Calculated properties

Task: estimate the mTASK result for CaO (I4/mcm).
Answer: calculated lowest vertical gap relative to E_g at the mTASK level 0.00 eV

Q: What does PBE give for ZrTiAs (I4/mmm)?
A: The V/N is 18 Å^3/atom.